Computed values

- ZrNbN (space group P4/nmm), (101) surface, 9.1 Å film: r2SCAN+rVV10 surface energy 2.9 J/m²